Computed values

Within optB88-vdW//rev-vdW-DF2, the reaction O2* → 2 O* on Ru(10-15) precovered with 2.2 tmm per nm² (1.35 nm² cell, tmm: trimethylenemethane) (remark: the same calculation in rev-vdW-DF2 missed its lab check on clean surfaces' barriers; counts from the reactant's rearranged layer; the search may have missed a lower arrangement of the layer; no saddle was found on the path; the clean surface's value is doubtful) is found to have an energy of the proposed path's top less that on the clean surface, both relative to the gas of -0.20 eV.